First-principles data

According to PBEsol, LiScMn2O4 (Pmmm, no. 47) (remark: doubtful: it includes the strain energy of another functional's geometry) has a formation energy per atom of -2.07 eV per atom.

At the PBEsol level, AlBNSb (Pmm2, no. 25) shows a formation energy per atom of -0.07 eV per atom.

At the r2SCAN level, Ba2TiPbO6 (Amm2, no. 38) shows a formation energy per atom of -2.68 eV per atom.

At the MS2 level, rock-salt SiC (Fm-3m) (remark: doubtful: it includes the strain energy of another functional's geometry) shows a formation energy per atom of 0.54 eV per atom. Experiment gives SiC (phase not stated) a formation enthalpy of -15.2 kcal/mol, or -0.33 eV/atom.